With DFT (r2SCAN), we obtain for the copper tantalum niobium telluride CuTaNbTe4 [No. 6] a principal component of the electric field gradient at the copper site of -1.39 ×10²¹ V/m², a (Vxx − Vyy)/Vzz at the Cu site of 0.14, a magnitude of e²qQ/h at the Cu site of 7.41 MHz, a maximum copper nuclear quadrupole resonance (NQR) frequency of 3.72 MHz, a principal component of the electric field gradient at the tantalum site of 7.79 ×10²¹ V/m² and a (Vxx − Vyy)/Vzz at the Ta site of 0.55.